First-principles data

1. LuCoTe (F-43m): DFT-r2SCAN bulk modulus 113 GPa
2. AgAuS (Pnma): r2SCAN+rVV10 bulk modulus 55 GPa
3. Li6AlMoO7F (F-43m): DFT-r2SCAN bulk modulus 172 GPa
4. Zr6Rh2Au (I4/mcm): DFT-r2SCAN bulk modulus 135 GPa
5. LaYN2 (R-3m): DFT-PBE bulk modulus 138 GPa
6. Zr2MoRe3 (P63/mmc): DFT-PBE bulk modulus 235 GPa
7. PrRe4Si2 (Cmmm): DFT-PBE bulk modulus 169 GPa
8. Ca5Sb3 (Pnma): r2SCAN+rVV10 bulk modulus 40 GPa
9. Li2PtSi (F-43m): DFT-r2SCAN bulk modulus 110 GPa
10. AgHg2InSe4 (I-42m): r2SCAN+rVV10 bulk modulus 51 GPa
11. Tl2C6S (P-3m1): r2SCAN+rVV10 bulk modulus 65 GPa
12. CsTaO2Cl2 (P-62m): r2SCAN+rVV10 bulk modulus 37 GPa